With PBEsol, we obtain for copper substituting for aluminum at the Σ5 (310)[001] symmetric tilt grain boundary in θ-CuAl₂ (antisite atoms at a planar density of 1 per 0.91 nm²) (remark: not checked against measurements) a lowest segregation energy, referenced to a substitutional site in bulk CuAl₂ (negative values favour segregation) of -0.57 eV.
Calculations on Al substituting for Cu at the metastable form of the coincidence interface of Al-terminated θ-CuAl2(001) with Ta-terminated WC-type TaN(0001) (substituting on the most compressed Cu site, one antisite atom per 1.08 nm², matched at 3:15 surface cells, rotated by 15°, TaN strained by 0.1% and -3.7%) with r2SCAN (remark: not checked against measurements; an idealized interface, with no sites tried inside the TaN; the clean interface may be only metastable; the antisite atom relaxes over 1 Å off that site) yield an E_seg relative to a substitutional site in bulk CuAl₂ (negative if bound) of 0.00 eV.
Calculations on S substituting for Al at the coincidence interface of Al-terminated θ-CuAl2(001) with O-terminated α-quartz SiO2(0001) (substitutional solute on the Al sublattice at 0.6 Å from the interfacial plane, 1.08 nm² per solute, 3:5 supercell matching, rotation 15°, in-plane strain in SiO₂ of 3.5% and -0.4%) with r2SCAN (remark: not checked against measurements; an idealized interface, with no sites tried inside the SiO2; the partner has distorted; the solute relaxes over 1 Å off that site) yield an E_seg relative to a substitutional site in bulk CuAl₂ (negative if bound) of -1.64 eV.
Calculations on Cl substituting for Cu at the coincidence interface of Al-terminated θ-CuAl2(001) with Ti(0001) (one solute atom per 1.08 nm², matched at 3:15 surface cells, rotated by 15°, Ti strained by 0.1% and -3.6%) with r2SCAN (remark: not checked against measurements; an idealized interface, with no sites tried inside the Ti; the partner has distorted; the host has moments that may be an artifact; the interface was relaxed in a higher electronic state; the solute relaxes over 1 Å off that site) yield a lowest segregation energy, referenced to a substitutional site in bulk CuAl₂ (negative values favour segregation) of -2.42 eV.
Calculations on P substituting for Al at the coincidence interface of Al-terminated θ-CuAl2(001) with two sheets of graphene (one solute atom per 1.08 nm², matched at 3:20 surface cells, rotated by 15°, graphene strained by 3.5% and -0.4%) with RPBE+D4 (remark: not checked against measurements; an idealized interface, with no sites tried inside the graphene) yield a lowest segregation energy, referenced to a substitutional site in bulk CuAl₂ (negative values favour segregation) of -0.68 eV.